{"compound": "In3Rh2Hf3", "space_group": "P31m", "system": "Zn dopant on an In site, 1 in 18", "method": "hybrid DFT (HSE06)", "substitution energy [eV]": 0.27}
{"compound": "(010) In2AgBa2 surface", "space_group": "C2/m", "system": "5.2 Å film", "method": "hybrid DFT (HSE06)", "density of states within about 0.2 eV of the Fermi level [states/eV per atom]": 0.662}
{"compound": "rocksaline WMgN2", "method": "DFT (PBEsol)", "remark": "doubtful", "electron effective mass [m_e]": 0.46}
{"compound": "(100) TaCsSBr4 surface", "space_group": "C2", "system": "11.3 Å film", "method": "SCAN+rVV10", "ionization potential [eV]": 6.90}
{"compound": "HfTiPdCu", "space_group": "P4mm", "method": "DFT (PBEsol)", "elastic constant C33 [GPa]": 214.3, "elastic constant C44 [GPa]": 93.15, "Poisson's ratio (Hill average)": 0.310, "longitudinal speed of sound in a polycrystal [km/s]": 4.789, "transverse speed of sound in a polycrystal [km/s]": 2.512, "elastic Debye temperature [K]": 333.9}
{"compound": "AgPS4", "space_group": "P-1", "system": "neutral vacant S site (site 2 of 4), 36-atom cell, from the pure elements", "method": "r2SCAN+D3(BJ)", "formation energy [eV]": 0.96}
{"compound": "YGe2TaO8", "space_group": "I-4", "method": "DFT (r2SCAN)", "computed widest gap near the Fermi level [eV]": 3.906, "computed gap between filled and empty levels [eV]": 3.906}
{"compound": "ZnCdMgSe3", "space_group": "P6_3mc", "method": "HISS", "computed band gap [eV]": 2.50}